With r²SCAN, we obtain for K impurity in niobium mononitride [P-6m2] (Δμi ≤ 0 and vacancy E_f ≥ 0 as the only bounds on the rich limits, no limits from other compounds) (remark: this method missed its lab check; a structure wasn't relaxed in its final electronic state; this route is in doubt) an equilibrium Ea for Nb-vacancy-assisted diffusion from the ground-state site, Nb-rich of 5.94 eV and an activation energy for Nb-vacancy-mediated diffusion at equilibrium under N-rich conditions, referenced to the most stable site of 3.29 eV.
With optB86b-vdW on r2SCAN geometries, we obtain for dissolved La in Nb4N3 [I4/mmm] (rich limits set by the pure elements or spontaneous vacancies, ignoring other compounds) (remark: the same calculation in r2SCAN missed its lab check) an equilibrium Ea for Nb-vacancy-assisted diffusion from the ground-state site, Nb-rich of 5.16 eV and an activation energy for Nb-vacancy-mediated diffusion at equilibrium under N-rich conditions, referenced to the most stable site of 3.15 eV.
Calculations on K impurity in niobium monocarbide [Fm-3m] (Δμi ≤ 0 and vacancy E_f ≥ 0 as the only bounds on the rich limits, no limits from other compounds) with r²SCAN (remark: this method missed its lab check; may not be converged with the cell's size; this route is in doubt) yield an equilibrium Ea for Nb-vacancy-assisted diffusion from the ground-state site, Nb-rich of 7.02 eV and an activation energy for Nb-vacancy-mediated diffusion at equilibrium under C-rich conditions, referenced to the most stable site of 6.95 eV.
With PBEsol on r2SCAN geometries, we obtain for dissolved W in NbSi2 [P6222] (rich limits set by the pure elements or spontaneous vacancies, ignoring other compounds) (remark: the same calculation in r2SCAN missed its lab check) an equilibrium Ea for Nb-vacancy-assisted diffusion from the ground-state site, Nb-rich of 9.06 eV and an activation energy for Nb-vacancy-mediated diffusion at equilibrium under Si-rich conditions, referenced to the most stable site of 7.08 eV.